ωB97M-V//ωB97X-D3(BJ) run on the gas-phase ligand exchange RhCl(PF3)2 + Zn(C2H5)2 → Rh(C2H5)(PF3)2 + Zn(C2H5)Cl finished: Eckart tunneling coefficient of the highest-lying transition state at 100 °C = 1, Eckart tunneling coefficient of the highest-lying transition state at 200 °C = 1, Eckart tunneling coefficient of the highest-lying transition state at 300 °C = 1, Eckart tunneling coefficient of the highest-lying transition state at 400 °C = 1
r²SCAN+rVV10//rev-vdW-DF2 run on the reaction CH3NHCH* → CH3NHC* + H* on Mo(110) (remark: the same calculation in rev-vdW-DF2 missed its lab check) finished: barrier height from the adsorbed reactant to the transition state = 0.35 eV
r²SCAN+rVV10 run on initially bare rutile TiO2(110), after adsorbing 1.7 HF per nm², 1.15 nm² cell (remark: a rebuilt layer, which a real surface needn't reach; sensitive to the slab's thickness) finished: valence band edge of the top half of the slab, referenced to the vacuum level = -7.92 eV, E_LUMO − E_vac for the upper half of the slab = -5.21 eV
HSE run on ScPtGe in Pnma, r2SCAN structure, axes b < a < c finished: average Fermi velocity = 6.70 ×10⁵ m/s